Simulation summary

Crystal & Case & Functional & Remark & Result \\
\hline
amorphous 4:2:3 indium-gallium-zinc oxide & O vacancy (charge +1; the missing O was bonded to 4 In; nearest metals In at 2.2 Å, In at 2.3 Å, In at 2.4 Å, In at 2.5 Å and In at 3.2 Å) & r2SCAN meta-GGA & not checked against measurements; a learned potential made the glass; it may ionize in a larger cell; this form is never the stable one in HSE06 & square root of the second central moment of the full EPR spectrum due to In, Ga and H hyperfine interactions 157.5 mT; standard deviation of the full EPR spectrum due to In, Ga and H hyperfine splittings excluding the largest-contributing nucleus 91.9 mT; fractional spin participation ratio in a supercell of approximately 170 atoms 0.183 \\
amorphous InGaZnO4 & O atom (bonded to 2 In and 1 Ga; 3.98 Å from the defect) at an O vacancy (charge 0; the missing O was bonded to 2 Ga and 1 Zn; nearest metals Ga at 1.3 Å, Zn at 1.9 Å, Ga at 2.5 Å, Ga at 3.1 Å and Zn at 3.4 Å) & r2SCAN meta-GGA & not checked against measurements; a learned potential made the glass; with the core hole its sign may differ & initial-state oxygen 1s core-electron binding energy minus its mean value in the film without defects -0.10 eV; O 1s BE shift (initial state only, same atom, defective minus pristine) 0.38 eV \\
CH$_{2}$CHCH$_{2}$ overlayer on CoSi$_{2}$(110) with both Co and Si exposed & 1.21 nm² cell & RPBE//rev-vdW-DF2 & not checked against measurements; the surface itself rearranges; a forced packing, past saturation & E$_{f}$ per adsorbate at 8.2 nm⁻² (average, referenced to CH$_{4}$(g) and H$_{2}$(g)) 4.90 eV \\
ethylcyclopentadiene dehydrogenation (EtCpH* → EtCp* + H*) on Ru(0001) & EtCpH: 1-ethylcyclopentadiene & harmonic transition-state theory on rev-vdW-DF2 & this method missed its lab check on barriers & log10(k$_{1}$/s⁻¹), forward step, T = 200 °C 11.9; log10(k$_{1}$/s⁻¹), forward step, T = 300 °C 12.2; log10(k$_{1}$/s⁻¹), forward step, T = 400 °C 12.5; common logarithm of the rate constant of the back reaction in s⁻¹ per site, at 300 °C and unit coverages 4.4; common logarithm of the reaction probability per molecule striking the surface from the gas at 300 °C 0.0 \\
rutile TiO2 with 2 Al for Ti and 1 O vacancy in 16 formula units & lowest arrangement found, (110) film at 0% biaxial strain, space group Cm, the ideal rutile cell's axes a ≤ b, single domain at 0 K and fixed strain & DFT (PBEsol) & the same calculation in r2SCAN+rVV10 missed its lab check; functionals disagree on whether it's polar; for one orientation of the dopants; the cell is polar, so this may be a frozen ferroelectric's response; undoped rutile TiO2 comes out much too soft & mean static relative permittivity 172; static k value in the film thickness direction 160; zero-frequency relative permittivity along a 115; static relative permittivity along the b axis 115; static dielectric tensor component ε$_{cc}$ 287 \\
H$_{2}$S adsorbed on the clean NiO(100) surface & coverage 0.73 per nm², intact & RPBE-D3//r2SCAN+rVV10 & not checked against measurements; no Hubbard U & ΔE$_{ads}$ (negative means binding) -0.63 eV \\
Cl at the Σ5 (310)[001] symmetric tilt grain boundary of Cu (fcc) & 1.24 solute atoms per nm² & RPBE & the same calculation in r2SCAN missed its lab check & impurity segregation energy at its preferred segregation site, relative to its preferred site in bulk copper (negative if bound) -1.06 eV \\
polar orthorhombic (Pca21) Hf$_{0.5}$Zr$_{0.5}$O$_{2}$ with Al on 6.25% of the cation sites and compensating vacancies on 1.56% of the O sites & clamped to the polar phase's (111) plane at -1% biaxial strain, in its own lowest orientation, one quasi-random Hf15Zr15Al2O63 cell & DFT (PBEsol) & not checked against measurements & energy relative to the polar orthorhombic Pca2_1 film 0.0 meV per formula unit \\
baddeleyite-type HfO$_{2}$ & substitutional Hg on the Hf site, net spin 1 μB at charge -3 and 0 μB at charge -4, in a metastable form at charge -3 & HISS & one charge is never the lowest (negative U); it has rearranged away from the named sites; such values missed their lab check & vertical emission energy for radiative electron capture at charge state -3 0.29 eV; vertical photoionization energy for electron emission from charge state -4 3.44 eV \\
La–Al co-doped polar o-phase HfO$_{2}$ (Pca2_1) with La on 6.25% and Al on 6.25% of cation sites, compensated by vacancies on 3.12% of O sites & stress-free, one quasi-random Hf28La2Al2O62 cell, single domain, axis 1 the long one and 3 along the polarization as counted from fluorite & r2SCAN+rVV10 & the polar phase is strongly distorted & clamped-ion contribution to the piezoelectric constant e33 0.44 C/m2; internal-strain contribution to the piezoelectric constant e33 -1.96 C/m2; clamped-ion C33 441 GPa \\
O2 adsorbed on α-cristobalite SiO2(101) with 2.4 OSiMe3 and 2.4 OH per nm² & coverage 0.61 per nm², intact & RPBE-D3//r2SCAN+rVV10 & not checked against measurements; one of several forms of this termination; at best metastable, as a reacted form is lower in r2SCAN+rVV10 & ΔE$_{ads}$ (negative means binding) -0.15 eV \\
bare TiN(100) & reaction Hthd → thd* + H* (by O-H scission, with the H going to the surface's N; Hthd = 2,2,6,6-tetramethyl-3,5-heptanedione (enol)), 1.78 nm² cell, gas at 10 Pa & transition-state theory on rev-vdW-DF2//r2SCAN+rVV10 & this method missed its lab check on sticking probabilities; a structure isn't fully relaxed; the path was followed in a higher electronic state; the product can fall back, so it assumes a further step that takes 1 s & log10 of the net turnover frequency in s⁻¹ at 150 °C, neglecting competing reactions -0.9; log10 of the net turnover frequency in s⁻¹ at 250 °C, neglecting competing reactions -0.4; log10 of the net turnover frequency in s⁻¹ at 350 °C, neglecting competing reactions -1.3; log10 of the net turnover frequency in s⁻¹ at 450 °C, neglecting competing reactions -3.0 \\
gaseous InMe2(tBu) & name: (tert-butyl)dimethylindium & binary-encounter-Bethe (BEB) theory on Hartree-Fock orbitals with an ωB97M-V threshold & not checked against measurements & peak electron-impact TICS 21.1 Å²; peak position of the electron-impact ionization cross section 74 eV \\
gas-phase reaction TiCl3(NHEt) → TiCl3(NH2) + C2H4 & - & transition-state theory on ωB97M-V//PBE0-D3(BJ) & not checked against measurements & log10 of the high-pressure-limit rate constant in s⁻¹ at 200 °C -19.8; log10 of the high-pressure-limit rate constant in s⁻¹ at 300 °C -13.9; log10 of the high-pressure-limit rate constant in s⁻¹ at 400 °C -9.7 \\
In-As bond breaking by OH⁻(aq) in InAs modeled as an InCl$_{2}$(H$_{2}$O)-AsH$_{2}$ cluster & 3 further explicit waters, etchant at 1 mol/L, hydrolysis & PBE0-D3(BJ)/SMD//B3LYP-D4 & this method missed its lab check; includes the metal's uptake of water; the metal may hold too few waters & Gibbs free energy of the reactant complex relative to the separated reactants at 25 °C -41.1 kJ/mol; Gibbs energy of the first transition state relative to the separated reactants (3 H transfers, 25 °C) 69.9 kJ/mol; ΔG(separated reactants → intermediate) at 25 °C (bond intact, no new groups on the metal other than aqua ligands) 19.5 kJ/mol; Gibbs free energy of TS2 (In–As bond cleavage) relative to the separated reactants at 25 °C 23.0 kJ/mol; Gibbs free energy change from the separated reactants to the product complex at 25 °C 19.6 kJ/mol \\
amorphous In-Ga oxide (In:Ga = 1:5) & H atom (neighbours Ga at 1.88 Å (which has 3 O), In at 2.38 Å (5 O); nearest O at 2.54 and 2.55 Å; H at 0.936 Å) at an O vacancy holding two H (charge +1; as H2; the missing O was bonded to 1 In and 2 Ga; nearest metals Ga at 1.9 Å, Ga at 2.2 Å, In at 2.4 Å, Ga at 3.3 Å and Ga at 3.6 Å) & HSE06 on r2SCAN geometries & a learned potential made the glass; this form is never the stable one in HSE06 & N$_{s}$↑ − N$_{s}$↓ in the atom's PAW sphere 0.070 electrons \\